[HSE06] 15R-carborundum (R3m, no. 160), Zn dopant on a Si site (site 3 of 5), 1 out of 35 (remark: doubtful: the moment doesn't fit the electron count, so bands are partly filled on this k-mesh): calculated maximum gap around the Fermi energy = 1.928 eV, calculated electronic gap between occupied and empty levels = 0.000 eV, net μ_spin per cell = 1 μ_B, largest atomic spin magnetic moment = 0.277 μ_B [experiment: undoped SiC (15R, R3m): band gap = 3.0 eV (indirect)]
[GW (G0W0@PBE)] orthorhombic ordered Ge0.125Si0.875 (Pmma, no. 51): calculated maximum gap around the Fermi energy = 0.938 eV, calculated electronic gap between occupied and empty levels = 0.938 eV
[HSE06] orthorhombic MgB4 (magnesium tetraboride) (Pnma, no. 62), Be dopant on a Mg site, 1 out of 8: calculated maximum gap around the Fermi energy = 0.574 eV, calculated electronic gap between occupied and empty levels = 0.574 eV
[HSE06] monoclinic WMo3S6Te2 (Pm, no. 6), neutral vacant Mo site (site 3 of 3), 24-atom supercell: calculated maximum gap around the Fermi energy = 0.846 eV, calculated electronic gap between occupied and empty levels = 0.846 eV
[HSE06] monoclinic NiBiF5 (C2/c, no. 15) (remark: not the ground state): calculated maximum gap around the Fermi energy = 5.097 eV, calculated electronic gap between occupied and empty levels = 5.097 eV, largest atomic spin magnetic moment = 1.800 μ_B
[HSE06] triclinic TlSbSe2 (P1, no. 1): calculated maximum gap around the Fermi energy = 1.103 eV, calculated electronic gap between occupied and empty levels = 1.103 eV [experiment: TlSbSe2 (monoclinic, P21): band gap = 0.82 eV (single crystal)]
[r2SCAN+rVV10] monoclinic CuTi2O5 (C2/c, no. 15), neutral vacant Cu site, 32-atom supercell: calculated maximum gap around the Fermi energy = 1.272 eV, calculated electronic gap between occupied and empty levels = 0.050 eV
[GW (G0W0@PBEsol)] trigonal WMoAs2Br2 (P3m1, no. 156): calculated maximum gap around the Fermi energy = 0.832 eV, calculated electronic gap between occupied and empty levels = 0.832 eV